Within rev-vdW-DF2, the reaction Ru(EtCp)2* → Ru(cyclo[C(CH2CH3)CCHCHCH])(EtCp)* + H* on Ru(10-15) precovered with 1.2 (EtCp) per nm² (1.69 nm² cell) (remark: this method missed its lab check on clean surfaces' barriers) is found to have an apparent activation energy relative to the gas-phase reactant of -2.09 eV and an ETS(covered) − ETS(clean), both relative to the gas phase of 0.42 eV.
the reaction MoCl5* → MoCl4* + Cl* on Mo(110) precovered with 5.3 H per nm² (1.12 nm² cell) was studied in RPBE//rev-vdW-DF2 (remark: further bonds break past the saddle; the top lies below the separated reactants or products), where its apparent activation energy relative to the gas-phase reactant equals -4.14 eV.
the reaction NH3* → NH2* + H* on Rh(111) precovered with 1.9 acac per nm² (1.57 nm² cell, acac: acetylacetonate) was studied in RPBE//rev-vdW-DF2 (remark: any barrier to entering the layer is left out), where its apparent activation energy relative to the gas-phase reactant equals 1.02 eV.